Calculated properties

Task: estimate the r²SCAN result for WIr₂Ga (space group P4/mmm) (keeping the TaIr₂Ga lattice).
Answer: ρ_ab (phonon-limited, 300 K) 11.41 μΩ·cm, c-axis electron-phonon resistivity at 300 K 6.817 μΩ·cm, dimensionless electron–phonon coupling λ_el-ph 0.397 and electron mean free path λ (300 K) 23.13 nm

Task: estimate the r²SCAN result for VTi3C4 (space group I4/mmm).
Answer: ρ_ab (phonon-limited, 300 K) 33.22 μΩ·cm, c-axis electron-phonon resistivity at 300 K 25.74 μΩ·cm, dimensionless electron–phonon coupling λ_el-ph 0.541 and electron mean free path λ (300 K) 4.798 nm

Task: estimate the GGA-PBEsol result for Pt₅Ag₃ (space group R3̄m) (keeping the Pt₅Pd₃ lattice).
Answer: ρ_ab (phonon-limited, 300 K) 5.587 μΩ·cm, c-axis electron-phonon resistivity at 300 K 7.311 μΩ·cm, dimensionless electron–phonon coupling λ_el-ph 0.205 and electron mean free path λ (300 K) 14.28 nm

Q: What does r²SCAN give for ZrRh₂ (space group P6₃/mmc)?
A: The ρ_ab (phonon-limited, 300 K) is 37.72 μΩ·cm, the c-axis electron-phonon resistivity at 300 K is 18.99 μΩ·cm, the dimensionless electron–phonon coupling λ_el-ph is 0.318 and the electron mean free path λ (300 K) is 6.724 nm.

Task: estimate the r²SCAN result for Ta₃TiN₂ (space group P3m1).
Answer: ρ_ab (phonon-limited, 300 K) 27.76 μΩ·cm, c-axis electron-phonon resistivity at 300 K 15.15 μΩ·cm, dimensionless electron–phonon coupling λ_el-ph 0.523 and electron mean free path λ (300 K) 5.625 nm

Task: estimate the GGA-PBEsol result for CuO (space group P42/mmc) (+1.2% uniaxial strain along [001]).
Answer: ρ_ab (phonon-limited, 300 K) 43.29 μΩ·cm, c-axis electron-phonon resistivity at 300 K 21.66 μΩ·cm, dimensionless electron–phonon coupling λ_el-ph 0.411 and electron mean free path λ (300 K) 3.825 nm

Task: estimate the r²SCAN result for Pt₂CuAu (space group I4/mmm) (keeping the Pt₂CuZn lattice).
Answer: ρ_ab (phonon-limited, 300 K) 9.427 μΩ·cm, c-axis electron-phonon resistivity at 300 K 7.412 μΩ·cm, dimensionless electron–phonon coupling λ_el-ph 0.325 and electron mean free path λ (300 K) 11.80 nm

Q: What does r²SCAN give for TiIr₂Cu (space group P4/mmm)?
A: The ρ_ab (phonon-limited, 300 K) is 23.00 μΩ·cm, the c-axis electron-phonon resistivity at 300 K is 43.78 μΩ·cm, the dimensionless electron–phonon coupling λ_el-ph is 0.415 and the electron mean free path λ (300 K) is 4.337 nm.

Task: estimate the GGA-PBEsol result for La₂CdCuSi₂ (space group P6̄m2) (remark: doubtful).
Answer: ρ_ab (phonon-limited, 300 K) 170.2 μΩ·cm, c-axis electron-phonon resistivity at 300 K 315.8 μΩ·cm, dimensionless electron–phonon coupling λ_el-ph 1.177 and electron mean free path λ (300 K) 1.173 nm

Task: estimate the r²SCAN result for LaNb2Al4 (space group I4/mmm).
Answer: ρ_ab (phonon-limited, 300 K) 87.67 μΩ·cm, c-axis electron-phonon resistivity at 300 K 51.06 μΩ·cm, dimensionless electron–phonon coupling λ_el-ph 0.936 and electron mean free path λ (300 K) 2.391 nm

Task: estimate the r²SCAN result for VW (space group R3̄m) (m/n superlattice, m = 4, n = 4).
Answer: ρ_ab (phonon-limited, 300 K) 10.27 μΩ·cm, c-axis electron-phonon resistivity at 300 K 9.425 μΩ·cm, dimensionless electron–phonon coupling λ_el-ph 0.410 and electron mean free path λ (300 K) 7.500 nm

Q: What does r²SCAN give for TiAu2 (space group P4/nmm)?
A: The ρ_ab (phonon-limited, 300 K) is 13.20 μΩ·cm, the c-axis electron-phonon resistivity at 300 K is 39.24 μΩ·cm, the dimensionless electron–phonon coupling λ_el-ph is 0.261 and the electron mean free path λ (300 K) is 9.754 nm.

Task: estimate the r²SCAN result for TiNbSnC (space group P6₃mc).
Answer: ρ_ab (phonon-limited, 300 K) 21.03 μΩ·cm, c-axis electron-phonon resistivity at 300 K 63.11 μΩ·cm, dimensionless electron–phonon coupling λ_el-ph 0.568 and electron mean free path λ (300 K) 5.262 nm

Task: estimate the GGA-PBEsol result for ScSb (space group P6₃/mmc) (at a pressure of 1 GPa).
Answer: ρ_ab (phonon-limited, 300 K) 14.85 μΩ·cm, c-axis electron-phonon resistivity at 300 K 25.07 μΩ·cm, dimensionless electron–phonon coupling λ_el-ph 0.103 and electron mean free path λ (300 K) 23.73 nm

Q: What does GGA-PBEsol give for CaAgGeSi₂ (space group I4mm) (remark: doubtful)?
A: The ρ_ab (phonon-limited, 300 K) is 25.78 μΩ·cm, the c-axis electron-phonon resistivity at 300 K is 119.5 μΩ·cm, the dimensionless electron–phonon coupling λ_el-ph is 0.901 and the electron mean free path λ (300 K) is 5.597 nm.

Task: estimate the GGA-PBEsol result for RhSn2 (space group I4/mcm) (on the lattice of CoSn2).
Answer: ρ_ab (phonon-limited, 300 K) 10.29 μΩ·cm, c-axis electron-phonon resistivity at 300 K 22.72 μΩ·cm, dimensionless electron–phonon coupling λ_el-ph 0.382 and electron mean free path λ (300 K) 12.42 nm

Task: estimate the r²SCAN result for SrSc₃Zn₂ (space group P4/mmm).
Answer: ρ_ab (phonon-limited, 300 K) 43.95 μΩ·cm, c-axis electron-phonon resistivity at 300 K 60.99 μΩ·cm, dimensionless electron–phonon coupling λ_el-ph 0.402 and electron mean free path λ (300 K) 3.242 nm

Task: estimate the r²SCAN result for La₂Pd₃NiAl₂ (space group P3m1).
Answer: ρ_ab (phonon-limited, 300 K) 17.64 μΩ·cm, c-axis electron-phonon resistivity at 300 K 41.08 μΩ·cm, dimensionless electron–phonon coupling λ_el-ph 0.392 and electron mean free path λ (300 K) 6.339 nm

Q: What does r²SCAN give for Sc₃Ir₂In₃ (space group P6̄2m)?
A: The ρ_ab (phonon-limited, 300 K) is 30.46 μΩ·cm, the c-axis electron-phonon resistivity at 300 K is 17.42 μΩ·cm, the dimensionless electron–phonon coupling λ_el-ph is 0.467 and the electron mean free path λ (300 K) is 5.714 nm.

Task: estimate the GGA-PBEsol result for ScPt₂Cd (space group I4̄m2) (keeping the ScPt₂In lattice).
Answer: ρ_ab (phonon-limited, 300 K) 10.54 μΩ·cm, c-axis electron-phonon resistivity at 300 K 11.80 μΩ·cm, dimensionless electron–phonon coupling λ_el-ph 0.195 and electron mean free path λ (300 K) 15.60 nm

Q: What does GGA-PBEsol give for Ti2CN (space group P63/mmc)?
A: The ρ_ab (phonon-limited, 300 K) is 25.84 μΩ·cm, the c-axis electron-phonon resistivity at 300 K is 37.94 μΩ·cm, the dimensionless electron–phonon coupling λ_el-ph is 0.554 and the electron mean free path λ (300 K) is 4.112 nm.

Q: What does r²SCAN give for Nb₄B₂SnS (space group P6̄m2)?
A: The ρ_ab (phonon-limited, 300 K) is 19.12 μΩ·cm, the c-axis electron-phonon resistivity at 300 K is 42.83 μΩ·cm, the dimensionless electron–phonon coupling λ_el-ph is 0.409 and the electron mean free path λ (300 K) is 6.757 nm.

Task: estimate the r²SCAN result for YLaRu₂Sn₂ (space group P4mm) (keeping the CaLaRu₂Sn₂ lattice).
Answer: ρ_ab (phonon-limited, 300 K) 54.13 μΩ·cm, c-axis electron-phonon resistivity at 300 K 76.58 μΩ·cm, dimensionless electron–phonon coupling λ_el-ph 0.364 and electron mean free path λ (300 K) 4.116 nm

Task: estimate the GGA-PBEsol result for NbPdGe (space group P6̄2m) (remark: doubtful).
Answer: ρ_ab (phonon-limited, 300 K) 294.8 μΩ·cm, c-axis electron-phonon resistivity at 300 K 157.2 μΩ·cm, dimensionless electron–phonon coupling λ_el-ph 1.316 and electron mean free path λ (300 K) 0.972 nm